Compound & Space group & Case & Method & Remark & Lattice thermal conductivity at 300 K (1e17 defects/cm³) [W/(m K)] & Lattice thermal conductivity at 300 K (1e18 defects/cm³) [W/(m K)] & Lattice thermal conductivity at 300 K (1e19 defects/cm³) [W/(m K)] & Lattice thermal conductivity at 300 K (1e20 defects/cm³) [W/(m K)] \\
\hline
3C-SiC & F-43m & Ga_C center, +2 charge state with 3 unpaired e⁻, excluding scattering by free carriers & PBEsol (partly with r²SCAN force constants) + T-matrix and Boltzmann transport & the same calculation in r2SCAN missed its lab check on dopants that give free carriers; the defect's scattering is probably a little low; leaves out scattering by the defect's spin or reorientation; may not be converged in the phonon mesh; from a small supercell, whose images affect the defect strongly & 479 & 454 & 363 & 189 \\